Calculated properties

[DFT-PBEsol] cubic ScIrBi in F-43m, (110) slab, 6.8 Å thick: N(E) within ~0.2 eV of EF = 0.960 states/eV per atom